First-principles data

| Formula | Space group | Case | Method | Calculated lowest direct bandgap [eV] | measured |
|---|---|---|---|---|---|
| AlIn2Ga3As6 | Cm, monoclinic | - | HSE06@PBE | 0.789 | - |
| GaN (gallium(III) nitride) | - | +2% biaxial strain in the (0001) plane | GW (G0W0@PBE) | 2.487 | unstrained GaN (P63mc): band gap 3.39 eV (bulk) |
| 2H-SiGe | - | - | HSE06@PBE | 1.072 | - |
| GeSi2O6 | C222, orthorhombic | - | PBE0 | 7.610 | - |